We ran vdW-DF2 on iridium replacing silicon (Ir(Si)) in nickel orthosilicate spinel (1 in every 4 substituted) and found that its energy of substitution is 7.11 eV. When a neutral titanium vacancy (V(Ti)) (site 2 of 3) in Ti3Ta4SiC4 [P3m1] (48-atom cell, μ_i = μ_i(pure element)) is calculated with r2SCAN+SOC (remark: doubtful: it includes the strain energy of another functional's geometry), the defect formation enthalpy ΔH_f is 4.59 eV. When the neutral hydrogen interstitial (H(i)) in In2GaP3 [P-4m2] (supercell of 24 atoms) is calculated with hybrid DFT (HSE06), the calculated electronic gap between occupied and empty levels is 0.000 eV. When a (0 1 0)-oriented surface of IrAg2Zn8 [Immm] (10.1-Å-thick slab) is calculated with hybrid DFT (HSE06), the WF is 4.37 eV.